Computed values

H interstitial in amorphous In-Ga-Sn-O (In:Ga:Sn = 4:1:1), mean of the samples / HISS + transition-state theory with r2SCAN prefactors (remark: a learned potential made the glass; the activation energy is too high, to judge by measurements on In-Ga-Zn oxides) / Arrhenius activation energy of the defect diffusivity (q = +1, 100–400 °C): 1.43 eV
amorphous 10:1:1 indium-gallium-zinc oxide, O atom (bonded to 3 In and 1 Zn; to 4 In without the defect; 3.85 Å from the defect) at interstitial H (charge +1; as a hydroxyl; nearest metals Zn at 2.5 Å, In at 2.8 Å, In at 2.9 Å, In at 3.0 Å and In at 3.0 Å) / HSE06 on r2SCAN geometries (remark: such values missed their lab check; a learned potential made the glass; the structure isn't a minimum in HSE06; includes a lasting rearrangement of the glass) / nuclear quadrupole coupling constant C_Q of ¹⁷O: -2.22 MHz
cubic GaAs, Be_Ga-Li_i associate, charge 0, C3v symmetry, atom: the defect's Be, with 4 As and 1 Li as neighbours / DFT (r2SCAN) (remark: may depend on the cell's size and k-points) / ωE (stiffest axis, all other atoms clamped): 546 cm^-1 / second-highest vibrational wavenumber from the single-atom partial Hessian (all other atoms frozen): 394 cm^-1 / single-atom vibrational frequency in the softest direction with all other atoms frozen: 394 cm^-1
β-Si3N4 (0001) surface with OH and NH densities of 6.0 and 6.0 nm⁻², respectively, reaction O-H* + ZnEt2 → O-ZnEt* + C2H6 (first ligand exchange), cell cross-section 1.50 nm² parallel to the surface / r2SCAN+rVV10 (remark: not checked against measurements) / E_ads of the unreacted molecule (negative = bound): -0.63 eV / E(separated products) − E(separated reactants): -1.32 eV / reaction energy from separated reactants to separated products, best site found: -1.39 eV / energy change from separated reactants to products still adsorbed on the surface: -1.63 eV / energy cost of desorbing the gaseous product from the surface: 0.30 eV
ferroelectric orthorhombic HfO2, Ti_Hf, charge -2, spin 1, about C1 symmetry, nucleus: Hf with 7 O at 2.06 to 2.22 Å, 3.45 Å from the atom with the most spin / DD-PBE0 on HSE06 geometries (remark: the electron may be partly the host's own) / spin density integrated over the atom's Voronoi cell: 0.008 electrons
MoCl5* dissociation to MoCl4* + Cl* on H/Mo(321) with 10.8 H atoms/nm², 1.11 nm² of surface per periodic cell / rev-vdW-DF2 (remark: this method missed its lab check on clean surfaces' barriers; the saddle has no imaginary mode on a rigid slab; the layer rearranges into a higher form than its reference, and a lower one may exist; the clean surface was searched harder than the layer; the clean surface's value is doubtful; further bonds break past the saddle) / difference in gas-referenced transition-state energy between the covered and clean surfaces (covered − clean): 1.85 eV
gaseous InH(OiPr), name: hydrido(isopropoxo)indium / binary-encounter-Bethe (BEB) theory on G0W0 levels//ωB97X-D3(BJ) (remark: not checked against measurements) / electron collisional ionisation rate coefficient in a Maxwellian plasma with kT_e = 2 eV: 5.7e-16 m³/s / electron collisional ionisation rate coefficient in a Maxwellian plasma with kT_e = 3 eV: 3.8e-15 m³/s / electron collisional ionisation rate coefficient in a Maxwellian plasma with kT_e = 5 eV: 2.2e-14 m³/s / electron collisional ionisation rate coefficient in a Maxwellian plasma with kT_e = 10 eV: 1.1e-13 m³/s
electron-induced fragmentation of a free TeH(NiPr2) molecule into TeH + NiPr2⁺ + 2e⁻ with the ion in a rearranged structure / B2GP-PLYP-D3(BJ)//ωB97X-D3(BJ) (remark: not checked against measurements) / minimum energy thermochemically required for the reaction at 0 K: 6.22 eV
amorphous In-Zn oxide (In:Zn = 2:1), O atom (neighbours Zn at 1.97 Å (which has 4 O), In at 2.15 Å (4 O), In at 2.22 Å (6 O), In at 2.34 Å (6 O); 2.69 Å from the defect) at an O vacancy (charge +2; the missing O was bonded to 3 In; nearest metals In at 2.0 Å, In at 2.5 Å, In at 3.4 Å, In at 3.5 Å and In at 3.7 Å), 1 eV broadening, energy scale calibrated to ZnO's measured peak / r2SCAN with a full core hole (remark: not checked against measurements; a learned potential made the glass) / O K-edge XAS peak cross-section (1st of 2 peaks): 1.06 Mb / σ_abs at O K-edge peak 2 of 2: 0.72 Mb
H adsorbed on clean Ru(10-10), coverage 1.1 nm⁻², simulation cell with a 0.92 nm² cross-section parallel to the surface / r2SCAN+rVV10 (remark: r2SCAN+rVV10's magnetism here may be an artefact) / Q_Bader (mean, before modification) of surface Ru that ends up bonded to 1 added H: -0.04 e / mean Bader charge of surface Ru bonded to 1 added H, after modification: 0.06 e / mean Ru–Ru back-bond length before modification, for back bonds that stay intact, surface Ru bonded to 1 of the added H: 2.627 Å / mean d(Ru–Ru) of intact back bonds, post-modification, surface Ru with 1 added H: 2.638 Å
layered hexagonal GaN alloyed with Zn and Mo (25% and 8.33% of the cation sublattice, respectively), flat layers imposed, zero pressure, one Ga32Zn12Mo4N48 SQS / r2SCAN+rVV10 (remark: not checked against measurements; an electronic state is unsure; a structure has almost no gap, so the k-mesh may be too coarse; a structure wasn't relaxed in its final electronic state) / ΔE relative to wurtzite: 327.4 meV per formula unit
amorphous In-Ga mixed oxide with a molar In-to-Ga ratio of 2:1, O atom (bonded to 2 In and 2 Ga; to 3 In and 2 Ga without the defect; 3.27 Å from the defect) at an O vacancy holding two H (charge +2; as one H on metal and a hydroxyl; the missing O was bonded to 2 In and 2 Ga; nearest metals Ga at 1.8 Å, Ga at 1.9 Å, In at 2.7 Å, In at 3.2 Å and Ga at 3.5 Å) / DFT (r2SCAN) (remark: such values missed their lab check; a learned potential made the glass; includes a lasting rearrangement of the glass) / nuclear quadrupole coupling constant C_Q of ¹⁷O: 3.11 MHz / electric field gradient asymmetry parameter: 0.51